Within B2GP-PLYP-D3(BJ)//ωB97X-D3(BJ), the gas-phase dissociation Ta(NtBu)(NEtMe)2 → Ta(NEtMe)2 + NtBu (remark: not checked against measurements) is found to have a bond strength (BDE, 0 K) of 6.14 eV.
the gas-phase dissociation WCp(CO)(NO) → W(CO)(NO) + Cp was studied in r²SCAN-D4//ωB97X-D3(BJ) (remark: not checked against measurements; the double hybrid and the other functionals disagree; a ground state's spin is unsure), where its bond strength (BDE, 0 K) equals 4.85 eV.